Simulation summary

| formula | system | theory | remark | result |
|---|---|---|---|---|
| H/Si(100)-(2×1) (1 H on each dimer atom) | ordered monolayer of the alkene C12H7F17 (Si-H* + R-CH=CH2 → Si-CH2CH2R*, R = 1H,1H,2H,2H-perfluorodecyl), coverage 2.26 molecules nm⁻², 2 per surface cell | rev-vdW-DF2 | not checked against measurements | average reaction energy per adsorbate (uncoated surface and gas as reference, negative = favourable) -2.09 eV; reaction energy per unit area relative to the uncoated surface and gas-phase molecules (negative = favorable) -4.7 eV/nm² |
| bare (0001) surface of α-Al2O3 | ordered monolayer of the phosphonic acid C6H6F9O3P (R-PO(OH)2 → RPO3H* + H*, R = 1H,1H,2H,2H-perfluorohexyl, H* on a surface anion), coverage 2.56 molecules nm⁻², 1 per surface cell | optB88-vdW on rev-vdW-DF2 geometries | not checked against measurements; protons moved, so the layer isn't quite the equation's product; includes a rearrangement of the surface | average reaction energy per adsorbate (uncoated surface and gas as reference, negative = favourable) -5.08 eV |
| unmodified gold (111) | ordered monolayer of the carboxylic acid C19H38O2 (R-COOH → RCOO* + ½ H2, R = octadecyl), coverage 3.92 molecules nm⁻², 2 per surface cell | optB88-vdW on rev-vdW-DF2 geometries | not checked against measurements; without the herringbone reconstruction | average reaction energy per adsorbate (uncoated surface and gas as reference, negative = favourable) -1.86 eV |
| unmodified copper (111) | ordered monolayer of the carboxylic acid C13H10O2 (R-COOH → RCOO* + ½ H2, R = biphenyl-4-yl), coverage 5.21 molecules nm⁻², 2 per surface cell | r2SCAN+rVV10 on rev-vdW-DF2 geometries | not checked against measurements | average reaction energy per adsorbate (uncoated surface and gas as reference, negative = favourable) -1.42 eV; work function Φ of the uncoated substrate 4.97 eV |
| unmodified molybdenum (110) | ordered monolayer of the phosphonic acid C18H39O3P (R-PO(OH)2 → RPO3H* + ½ H2, R = octadecyl), coverage 3.58 molecules nm⁻², 1 per surface cell | r2SCAN+rVV10 on rev-vdW-DF2 geometries | not checked against measurements | average reaction energy per adsorbate (uncoated surface and gas as reference, negative = favourable) -4.31 eV; work function Φ of the uncoated substrate 4.76 eV |
| uncoated Cu2O(111) substrate | ordered monolayer of the thiol C7H8S (R-SH → RS* + H*, R = benzyl, H* on a surface anion), coverage 4.84 molecules nm⁻², 3 per surface cell | optB88-vdW on rev-vdW-DF2 geometries | not checked against measurements; a non-stoichiometric surface may be more stable; the molecules pull a cation off the surface, and may etch it | average reaction energy per adsorbate (uncoated surface and gas as reference, negative = favourable) -2.20 eV |
| unmodified ruthenium (0001) | ordered monolayer of the phosphonic acid C8H19O3P (R-PO(OH)2 → RPO3* + H2, R = octyl), coverage 4.54 molecules nm⁻², 2 per surface cell | BEEF-vdW on rev-vdW-DF2 geometries | not checked against measurements | average reaction energy per adsorbate (uncoated surface and gas as reference, negative = favourable) -1.79 eV; work function Φ of the uncoated substrate 5.23 eV |
| α-quartz SiO2(0001) slab with a geminal hydroxyl coverage of 9.7 OH/nm² | ordered monolayer of the aminosilane C12H29NSi (O-H* + R-SiMe2(NMe2) → O-SiMe2R* + HNMe2, R = octyl), coverage 2.44 molecules nm⁻², 2 per surface cell | r2SCAN+rVV10 on rev-vdW-DF2 geometries | not checked against measurements | average reaction energy per adsorbate (uncoated surface and gas as reference, negative = favourable) -1.02 eV |